Calculated properties

tetragonal SrTiO3 [I4/mcm], Pt on Ti's site, charge 0, atom: O with 1 Ti at 1.94 Å, 1 Pt at 1.99 Å and 4 Sr at 2.66 to 2.89 Å, 2.0 Å from the defect | DFT (r2SCAN) | ground-state Bader charge of O -1.18 e | change in O Bader charge relative to the perfect crystal 0.13 e
diamond(111), with one H on each top C atom, etch step (*C)3CH + CH3(g) → (*C)3C• + CH4(g) (CH3• taking H), 0.88 nm² cell | r2SCAN+rVV10 | ΔZPE‡ (relative to the adsorbed state) -0.08 eV | ZPE(TS) − ZPE(separated reactants) -0.05 eV | ΔE_ZPE of adsorption into the pre-reaction state 0.03 eV | zero-point energy correction to the reaction energy from separated reactants to separated products 0.06 eV
hydrogenated amorphous carbon (a-C:H) with 36% H (modelled as C96H54), reaction C-C + HBr → C-Br + H-C of one molecule with one C-C bond, at one 1.58 Å bond picked as typical, with the attacked C bonded to 2 H and 2 C, and the leaving C to 1 H and 3 C at angles of 101°, 106° and 113° to the bond, with the molecule beside it, before it reacts | r2SCAN+rVV10 (remark: the glass is a bond-switching model) | Bader effective charge of the C being attacked 0.04 e | partial charge (Bader) on the leaving C 0.06 e | Bader charge on the Br atom of the molecule -0.12 e | net atomic charge of the transferred H from Bader analysis 0.13 e
Co interstitial in a-HfAl2O5, q = -1, average of the lowest-energy sites of the cells | DFT (r2SCAN) (remark: a learned potential made the glass) | Co Bader charge -0.07 e | net magnetic moment (spin) 2 μ_B
the reaction Mo(C6H6)2* → Mo(C6H6)* + C6H6* on Si-terminated hexagonal MoSi2(10-11) | rev-vdW-DF2 (remark: this method missed its lab check; DFT didn't follow the whole path) | activation energy (E_a) relative to the adsorbed reactant state 1.00 eV | energy of the activated complex relative to the reactant in the gas phase -0.21 eV
clean TaC(100) surface with an adsorbed Mn_2 cluster, lowest-lying isomer found, unreacted with the support | RPBE (remark: the same calculation in r2SCAN+rVV10 missed its lab check) | E_b = [n E_adatom/slab − E_cluster/slab − (n − 1) E_slab]/n 0.47 eV | energy required to detach a single atom from the cluster onto the bare surface as an isolated adatom 0.93 eV | per-atom atomization energy of the supported cluster, to free atoms and the bare surface 2.16 eV
Si(100)-(2×1), with one H on each dimer atom, band of the scissor of BH2 bonded to B (one mode per cell) at the reacting site after the step Si-H* + B2H6 → Si-B2H5* + H2, 1.2 nm² cell | r2SCAN+rVV10 (remark: the product may have lower forms) | harmonic wavenumber 1168 cm⁻¹
amorphous In-Ga-O with In:Ga = 3:1, In atom (bonded to 6 O at 2.14 to 2.32 Å), defect-free quenched configuration #6 | HSE06 on r2SCAN geometries (remark: such values missed their lab check, which had only other elements; a learned potential made the glass) | ¹¹⁵In quadrupole coupling C_Q (eQV_zz/h) 133 MHz
the reaction RuH(PF3)4* → Ru(PF3)4* + H* on Ru(0001) | rev-vdW-DF2 | ν_imag of the transition state (magnitude, slab frozen) 414 cm⁻¹ | zero-point energy correction to the forward activation energy -0.02 eV
Si dangling bond back-bonded to two Si and one O near the HfO2/Si(001) interface, 0.4 Å into the Si from interface 1, the upper (001) face of Si against HfO2, total charge 0, reaction: Si-H + H2O → Si-OH + H2 | RPBE (remark: one path at one site in one model; more than one step, with one saddle converged; not checked against measurements) | E(TS) w.r.t. isolated passivated site (q = 0) + gas-phase H2O 2.15 eV
α-cristobalite SiO2(101) with 4.9 Q³ silanols/nm², Si atom (in C10H28GeO2SbSi2; bonded to 3 C and Sb; one of 2 alike) of the adsorbed product of the step O-Ge(OEt)3* + Sb(SiMe3)3 → O-Ge(OEt)2(Sb(SiMe3)2)* + SiMe3(OEt) (earlier: Ge(OEt)4 binds at O-H and loses OEt as EtOH), coverage 0.61 × 10¹⁴ cm⁻² | r2SCAN ΔSCF on r2SCAN+rVV10 geometries (remark: its lab check passed, but had no case like this; the product may have lower forms; less sure, as electrons probably drifted into a level that the hole pulls down) | Si 2p3/2 core-level binding energy (CLBE, from the surface's pre-adsorption vacuum level, aligned to one measured peak) 105.85 eV | XPS chemical shift of Si 2p3/2 from the substrate component -2.80 eV | final-state relaxation term in BE(Si 2p3/2) − BE(substrate Si 2p3/2) -1.14 eV
CuCl(110), reaction Cu(NMe3)* + NMe3(g) → Cu(NMe3)2* at a top Cu atom (originally bonded to 3 Cl), 1.60 nm² cell | ωB97M-V//r2SCAN+rVV10 (remark: not checked against measurements; the whole slab distorted, so it may not be the real surface) | reaction energy of ligand uptake -0.82 eV
V_O+SH near the interface of amorphous SiO2 on amorphous InGaZnO4, 0.8 Å from interface 1 on the amorphous InGaZnO4 side | hybrid DFT (HSE06) (remark: one site in one model; the passivant doesn't stay bonded at the defect) | net spin magnetic moment in charge state +5 0.00 μ_B
Ni2Si (dinickel silicide) [Pnma, no. 62], cobalt diffusion via vacancies, Ni-substitutional, in a pair with V_Ni, axes chosen so that c > a > b | optB86b-vdW on r2SCAN geometries (remark: the same calculation in r2SCAN missed its lab check) | activation energy of diffusion at a fixed vacancy concentration 1.28 eV
unsupported 8-cation-layer Hf0.5Zr0.5O2 (112) slab cleaved from the tetragonal P42/nmc phase, top and bottom each with 1 NH instead of O per 37 Å² cell, alternating atomic layers of Hf and Zr, (hkl) in the 3.6 × 3.6 × 5.2 Å setting | one-shot HSE06 on r2SCAN+rVV10 orbitals and geometries (remark: this method missed its lab check; it may have no barrier to the lower form; sensitive to the arrangement of H; only metastable; the k-mesh can miss a band edge) | ionisation potential from the bulk valence band maximum averaged over the two faces 7.30 eV
a-InGaZnO4 with 6.9 surface OH sites per nm², band of the Zn-O stretch of O bonded to Ga, In and Zn (mixed with the In-O stretch of O bonded to Ga, In and Zn; skeletal bend at Ga bonded to five O; one mode per cell) at the reacting site before the step O-H* + O-ZnEt* → (O)2Zn* + C2H6 (earlier: ZnEt2 binds at O-H and loses Et as C2H6), simulation cell of 1.2 nm² | r2SCAN+rVV10 (remark: such values missed their lab check in r2SCAN+rVV10; one small patch, and a learned potential made the glass) | harmonic wavenumber 700 cm⁻¹ | ω_harm (D in place of H) 697 cm⁻¹
zinc-blende SiGe [F-43m, no. 216], tantalum on the silicon site, an ordered alloy, charge 0, spin 1/2, about D2d symmetry | PBEsol on HSE06 geometries | total spin population on the Ge atoms 0.20 electrons | total spin population on the Si atoms 0.15 electrons | total spin population on the Ta atoms 0.65 electrons
OH-covered 4H-SiC (0001) face (one OH per topmost silicon atom), F atom (in F5W; bonded to W) of the adsorbed product of the step O-H* + WF6 → O-WF5* + HF, coverage 1.02 × 10¹⁴ cm⁻² | PBEsol ΔSCF on r2SCAN+rVV10 geometries (remark: not checked against measurements; an idealized termination; the product may have lower forms; less sure, as electrons probably drifted into a level that the hole pulls down) | F 1s binding energy shift relative to F bonded to W in gas-phase WF6 -3.33 eV
adsorbate-free Ge(001)-(2×1), reaction GeH3C4H9(g) → GeH2C4H9* + H* (dissociative adsorption) at neighbouring atoms of two dimers in one row (bare Ge and bare Ge), surface supercell of 2.56 nm² | rev-vdW-DF2//r2SCAN+rVV10 (remark: r2SCAN+rVV10 missed its lab check on barriers; a state with two lone dangling bonds may have a lower, spin-polarized form) | activation energy from the adsorbed state 0.57 eV | relative energy of the transition state (zero = separated reactants) -0.02 eV | reverse activation energy 1.36 eV | overall reaction barrier, maximum energy rise from any state to a subsequent state 0.57 eV
amorphous Ga-Zn-O with Ga:Zn = 2:1, O atom (bonded to 2 Ga and 1 Zn; 3.02 Å from the defect) at an O vacancy with two H 3.4 and 5.8 Å away (charge +2; as one H on metal and a hydroxyl; the missing O was bonded to 2 Ga and 1 Zn; the metals nearest to the vacant site are Ga at 1.7 Å, Ga at 2.0 Å, Zn at 2.2 Å, Ga at 3.3 Å and Zn at 3.4 Å) | HSE06 on r2SCAN geometries (remark: such values missed their lab check; a learned potential made the glass; includes a lasting rearrangement of the glass) | ¹⁷O quadrupolar coupling constant C_Q 4.73 MHz
amorphous In-Ga-O with In:Ga = 2:1, O atom (bonded to 2 In and 1 Ga; 2.86 Å from the defect) at interstitial H (charge +1; as a hydroxyl; nearest metals Ga at 2.4 Å, In at 2.6 Å, Ga at 2.8 Å, Ga at 2.9 Å and In at 3.0 Å) | DFT (r2SCAN) (remark: not checked against measurements; a learned potential made the glass; without the cell's charged background, about 0.2 eV higher per unit of positive charge; with the core hole its sign may differ) | initial-state O 1s core-level binding energy shift relative to the O average in the defect-free film -0.47 eV | initial-state O 1s core-level binding energy shift relative to the same atom in the defect-free structure -0.04 eV
diffusion of the pair of substitutional Sn and a vacancy on Al sites along the Σ3 (111)[1-10] symmetric tilt grain boundary in CsCl-type IrAl | DFT (r2SCAN) (remark: not checked against measurements) | diffusion barrier along [1-10] 1.86 eV | diffusion barrier along [11-2] 1.86 eV | lowest activation energy for migration along the boundary minus that in the bulk -0.68 eV | migration barrier in the easiest direction minus the bulk's, plus the segregation energy -1.08 eV
bixbyite yttria, complex of an yttrium-site vacancy and zirconium on the yttrium site, at the lowest point of the migration energy curve | DFT (r2SCAN) (remark: a rival form or path lies close; not checked against measurements) | lowest principal elastic dipole moment at charge -2 and E_F = E_v (positive sign: defect expands the lattice) -2.3 eV | intermediate principal component of the defect elastic dipole in charge state -2, Fermi energy at the valence-band maximum, positive for a defect that expands the host 1.2 eV | maximum principal elastic dipole, charge -2, E_F − E_VBM = 0 (positive for expansion) 9.7 eV
aqueous cleavage of the Ge-Si bond of Ge(OH)-Si at a corner of a ten-atom cage cut from silicon and capped with H, as on a (111) face, with Si elsewhere (a cluster model of SiGe) by F⁻, 3 additional explicit water molecules, 1 M etchant, associative pathway, not the lowest path found | LC-ωPBE-D3(BJ)/SMD//B3LYP-D4 (remark: this method missed its lab check; ωB97M-V's barriers for Ge and SiGe are far above those from measured etch rates) | Gibbs energy of activation at 25 °C taken as the largest increase from the reactants or any preceding minimum 171.7 kJ mol⁻¹
breakup of surface-bound SiBr3Cl into an adsorbed SiBr2Cl fragment and one bromine adatom on the scandium/silicon-terminated (010) face of ScSi (c the shortest axis, b the longest) | rev-vdW-DF2 (remark: this method missed its lab check; it probably has a faster way to split; the saddle is mainly another motion than the bond's breaking) | activation energy (E_a) relative to the adsorbed reactant state 0.00 eV | energy of the activated complex relative to the reactant in the gas phase -3.23 eV
rutile titania, gold on the titanium site, spin state with total moment 0 μB for defect charge +1 and 1 μB for defect charge 0 | HISS (remark: one charge is never the lowest (negative U); depends on the cell's size; a lower state was found; this method missed its lab check) | transition level ε(1+/0) measured from the VBM 2.17 eV | transition level ε(1+/0) measured down from the CBM 1.98 eV
V_O near the interfaces of SiO2 on the two polar faces of 4H-SiC, 2.6 Å into the amorphous SiO2 from interface 2, the C face, (000-1), of 4H-SiC against SiO2, total charge 0, reaction: Si-Si + H2O → Si-OH + H-Si | r2SCAN+rVV10 (remark: one path at one site in one model; the top is that of the reactants' approach, before the bond breaks; the reactants have a lower arrangement; the bond breaks after this top; not checked against measurements) | forward reaction barrier 0.86 eV
wurtzite AlN [P63mc], B on Al's site next to Sc on Al's site, charge +1, Cs symmetry, local vibrational mode: the 2nd highest of 2 | DFT (r2SCAN) | fraction of the mode's kinetic energy localized on the defect's B atom 0.58 | mode kinetic energy fraction on N at 1.53 Å from the defect B atom (higher value of 2 such neighbors) 0.12 | proportion of the vibrational mode's kinetic energy carried by an N neighbour 1.53 Å away from the B of the defect (lesser share of 2 such neighbours) 0.11 | squared amplitude of the normalised mass-weighted eigenvector on one N atom at a distance of 1.48 Å from the defect B 0.03 | polar angle θ of the displacement relative to c (defect B) 90 deg
In-Ga-Zn oxide (amorphous, 2:3:1 metal atomic ratio), O atom (bonded to 3 In and 1 Zn; 2.67 Å from the defect) at an O vacancy (charge 0; the missing O was bonded to 2 In, 1 Ga and 1 Zn; nearest metals Zn at 1.6 Å, Ga at 1.7 Å, In at 2.4 Å, In at 2.6 Å and In at 3.5 Å) | DFT (r2SCAN) (remark: such values missed their lab check; a learned potential made the glass) | ¹⁷O quadrupolar coupling constant C_Q 3.11 MHz | quadrupolar asymmetry 0.72
hydroxylated (010) face of beta-Ga2O3 bearing 5.8 terminal and 5.8 bridging OH groups per square nanometer, C atom (in C2F3O2; bonded to 3 F and C) of the adsorbed product of the step OH* + CF3COOH → O2CCF3* + H2O, coverage 0.73 × 10¹⁴ cm⁻² | PBEsol ΔSCF on r2SCAN+rVV10 geometries (remark: not checked against measurements; the product may have lower forms) | ΔBE(C 1s) vs. C bonded to 3 F and C in CF3COOH(g) -1.46 eV
ZnTe (space group F-43m) doped with Li to 1.1×10²¹ cm⁻³ (6.25% substitution of Zn), ordered doping with neutral centers, lattice parameters constrained to undoped r2SCAN+rVV10 values, excluding spin-orbit coupling | HSE06 on r2SCAN geometries (remark: this method missed its lab check) | energy upshift ΔE of the fundamental absorption edge 0.519 eV | optical effective mass of the valence-band holes 0.556 m_e | Drude plasma frequency 1.66 eV
aqueous oxidation of the Si-Si bond of SiH(NH2)2-SiH3 (a cluster model of silicon-rich nitride) by H2O2, with 3 extra water molecules treated explicitly, 1 mol L⁻¹ etchant, oxidation via a multistep mechanism | ωB97M-V/C-PCM//B3LYP-D4 (remark: this method missed its lab check; the change with temperature is unreliable; rough, as its top isn't a saddle) | common logarithm of the transition-state theory (TST) rate per bond per second in 1 molar etchant at 80 °C 1.8